Crystal, System, Theory, Remark, Result
SiClI3 adsorbed on Si-terminated TaSi2(10-12), -, RPBE//rev-vdW-DF2, the same calculation in rev-vdW-DF2 missed its lab check, "adsorption energy (negative values indicate binding) 0.44 eV; energy of formation from HCl(g), SiH4(g), HI(g) and H2(g) -1.96 eV"
adsorbed cyclo[CH(SiH3)CHCHCHCH] on the Si-terminated CoSi2(111) surface, -, optB88-vdW//rev-vdW-DF2, the same calculation in rev-vdW-DF2 missed its lab check, "adsorption energy (negative values indicate binding) -0.81 eV; formation energy taking SiH4(g), CH4(g) and H2(g) as reference states 5.16 eV"
F on the bare amorphous Al2O3 surface, coverage 0.90 per nm², ωB97M-V//r²SCAN+rVV10, "not checked against measurements; one small patch, and a learned potential made the glass; a bond of the surface opens", E_ads (negative for stable adsorption) -2.87 eV; energy of adsorption from half an isolated F2 molecule -2.06 eV
SiH4 on chlorinated monoclinic HfO2(-111) with 2.3 terminal and 6.9 bridging Cl per nm², "coverage 0.76 per nm², intact", r²SCAN+rVV10, not checked against measurements, E_ads (negative for stable adsorption) -0.18 eV
BH2N(C(CH3)(NCH(CH3)2))(CH(CH3)2) adsorbed on Co(0001), -, rev-vdW-DF2, this method missed its lab check, "adsorption energy (negative values indicate binding) -2.28 eV; energy of formation from BH3(g), NH3(g), CH4(g) and H2(g) 2.92 eV"
"(3-aminopropyl)triethoxysilane adsorbed on hydroxylated monoclinic ZrO2(-111), with 4.5 bridging OH per nm²", "coverage 0.75 per nm², intact", rev-vdW-DF2//r²SCAN+rVV10, not checked against measurements; a bond of the surface opens, E_ads (negative for stable adsorption) -1.93 eV
SiH3N(CH3)2 adsorbed on Si-terminated IrSi(011) (axes b < a < c) precovered with 3.8 PF3 per nm², 1.57 nm² cell, rev-vdW-DF2, this method missed its lab check on clean surfaces, adsorption energy (negative values indicate binding) -0.73 eV
(3-aminopropyl)triethoxysilane adsorbed on amorphous SiO2 with 2.1 OSiMe3 and 2.1 OH per nm², "coverage 0.69 per nm², intact", r²SCAN+rVV10, "not checked against measurements; distant slab atoms move, so it may depend on the cell's size; one small patch, and a learned potential made the glass; the surface is metastable, as it has a lower form", E_ads (negative for stable adsorption) -1.29 eV
adsorbed MoF6 on Mo(110) with preadsorbed Si at 10.7 atoms/nm², 1.12 nm² cell, r²SCAN+rVV10//rev-vdW-DF2, the same calculation in rev-vdW-DF2 missed its lab check on clean surfaces; the surface itself rearranges, adsorption energy (negative values indicate binding) -2.77 eV; ΔΔE_ads vs. clean surface (positive = weaker binding) 0.61 eV
"SiH3I/TiSi(210) adsorption system (Si-terminated surface, crystal axes chosen so that b < c < a)", -, optB88-vdW//rev-vdW-DF2, the same calculation in rev-vdW-DF2 missed its lab check, "adsorption energy (negative values indicate binding) -1.68 eV; formation energy taking SiH4(g), HI(g) and H2(g) as reference states -2.35 eV"
H2O adsorbed on bare Au(111), "coverage 0.86 per nm², intact", r²SCAN+rVV10, this method missed its lab check; the real surface's reconstruction is left out, E_ads (negative for stable adsorption) -0.33 eV
adsorbed TiCl4 on fluorinated bixbyite-phase In2O3(111) with a bridging F density of 3.4 nm⁻², "coverage 0.56 per nm², intact", RPA+rSE@PBEsol//r²SCAN+rVV10, not checked against measurements; a bond of the surface opens, E_ads (negative for stable adsorption) -2.23 eV
"NF3 on Si0.5Ge0.5(100)-(2×1):H, one H on every dimer atom", "coverage 0.82 per nm², intact", RPBE-D3//r²SCAN+rVV10, "not checked against measurements; one random arrangement of the alloy; at best metastable, as a reacted form is lower in r2SCAN+rVV10", E_ads (negative for stable adsorption) -0.08 eV
HCl on an otherwise clean Cu(100) surface, "coverage 0.99 per nm², intact", RPA@PBEsol//r²SCAN+rVV10, "not checked against measurements; at best metastable, as a reacted form is lower in r2SCAN+rVV10", E_ads (negative for stable adsorption) -0.07 eV
ZrCl4 on an initially clean (111) surface of Cu2O, "coverage 0.81 per nm², intact", RPBE-D3//r²SCAN+rVV10, "not checked against measurements; partly dissociated, with a bond stretched by over 18%; the gap nearly closes, so it's sensitive to the cell and method; a bond of the surface opens", E_ads (negative for stable adsorption) -3.55 eV
SiMe3Cl adsorbed on a free monolayer of MoS2, "coverage 0.72 per nm², intact", RPA@PBEsol//r²SCAN+rVV10, not checked against measurements, E_ads (negative for stable adsorption) -0.30 eV
"atomic N adsorbed on hydroxylated hexagonal La2O3(0001), with 10.0 OH per nm²", coverage 0.83 per nm², HSE06-D3//r²SCAN+rVV10, "not checked against measurements; one of several forms of this termination; the surface is metastable, as it has a lower form; a bond of the surface opens", E_ads (negative for stable adsorption) -1.98 eV; energy of adsorption from half an isolated N2 molecule 2.93 eV
"atomic S adsorbed on hydroxylated anatase TiO2(001), with 4.7 terminal OH per nm²", coverage 0.78 per nm², rev-vdW-DF2//r²SCAN+rVV10, not checked against measurements; the real surface's reconstruction is left out, E_ads (negative for stable adsorption) -1.66 eV
"SiMe3(OMe) adsorbed on TiN(111), with a full layer of O in the places of the next N", "coverage 1.08 per nm², intact", r²SCAN+rVV10, not checked against measurements; an idealized termination; a bond of the surface opens, E_ads (negative for stable adsorption) -0.86 eV
adsorbed CH3CH2CH3 on the Si-terminated (011) facet of PtSi (axes chosen so that b < a < c), -, optB88-vdW//rev-vdW-DF2, the same calculation in rev-vdW-DF2 missed its lab check, adsorption energy (negative values indicate binding) -0.40 eV; formation energy relative to CH4(g) and H2(g) 0.93 eV
H adatom on clean Ni(100), coverage 1.04 per nm², r²SCAN+rVV10, this method missed its lab check, E_ads (negative for stable adsorption) -2.92 eV; energy of adsorption from half an isolated H2 molecule -0.58 eV
Mo(CO)6 adsorbed on β-Si3N4(0001) with 6.0 OH and 6.0 NH per nm², "coverage 0.67 per nm², intact", RPBE-D3//r²SCAN+rVV10, "not checked against measurements; the surface is metastable, as it has a lower form", E_ads (negative for stable adsorption) -0.54 eV
CO on an initially clean (110) surface of RuAl, "coverage 1.00 per nm², intact", vdW-DF2, the same calculation in r2SCAN+rVV10 missed its lab check, E_ads (negative for stable adsorption) -1.73 eV
Ru(C6H6)(chd) adsorbed on Ru(0001), "chd: 1,3-cyclohexadiene", rev-vdW-DF2, this method missed its lab check, "adsorption energy (negative values indicate binding) -1.76 eV; ΔE_f (vs. Ru(s), CH4(g), H2(g)) 12.00 eV"
"SiMe3F adsorbed on Si(100)-(2×1), with one H on each dimer atom", "coverage 0.85 per nm², intact", rev-vdW-DF2//r²SCAN+rVV10, not checked against measurements, E_ads (negative for stable adsorption) -0.33 eV
CpH adsorbed on Al/Sc-terminated Al3Sc(111), -, optB88-vdW//rev-vdW-DF2, the same calculation in rev-vdW-DF2 missed its lab check, adsorption energy (negative values indicate binding) -1.20 eV; formation energy relative to CH4(g) and H2(g) 4.77 eV
"N2H4(ads) on a-InGaZnO4, OH site density 6.9 /nm²", "coverage 0.86 per nm², intact", HSE06-D3//r²SCAN+rVV10, "not checked against measurements; one small patch, and a learned potential made the glass; the surface is metastable, as it has a lower form", E_ads (negative for stable adsorption) -1.25 eV
CpH adsorbed on Al-terminated γ-TiAl(110), -, RPBE//rev-vdW-DF2, the same calculation in rev-vdW-DF2 missed its lab check, adsorption energy (negative values indicate binding) 0.16 eV; formation energy relative to CH4(g) and H2(g) 6.66 eV
surface-bound CO2 on aluminum-terminated Al3Ta(110), -, rev-vdW-DF2, this method missed its lab check, "adsorption energy (negative values indicate binding) -0.99 eV; formation energy taking H2O(g), CH4(g) and H2(g) as reference states 0.99 eV"
BF3 on unpassivated C54-TiSi2(001), "coverage 0.64 per nm², intact", r²SCAN+rVV10, "not checked against measurements; the thin slab distorts; the surface is metastable, as it has a lower form", E_ads (negative for stable adsorption) -1.17 eV
N2(ads) on the mixed Sc–Si termination of ScSi(010) (unit cell edges c < a < b), -, RPBE//rev-vdW-DF2, the same calculation in rev-vdW-DF2 missed its lab check, adsorption energy (negative values indicate binding) -0.24 eV; formation energy relative to NH3(g) and H2(g) 1.37 eV
"H2O adsorbed on OH-terminated 4H-SiC(0001), with one OH on each top Si atom", "coverage 1.02 per nm², intact", rev-vdW-DF2//r²SCAN+rVV10, not checked against measurements; an idealized termination, E_ads (negative for stable adsorption) -0.43 eV